Simulation summary

When Cl interstitial in low-density amorphous InGaZnO₄ (5.53 g/cm³) (site where it sits as a chloride ion in charge state -1, Cl bonded to Ga at 2.37 Å and Zn at 2.43 Å, EF at the CBM, relative to ½Cl₂) is calculated with HSE06 (relaxed in HSE06) (remark: a learned potential made the glass; not checked against measurements; one site in one model), the formation energy of the defect in the -1 charge state is -0.90 eV.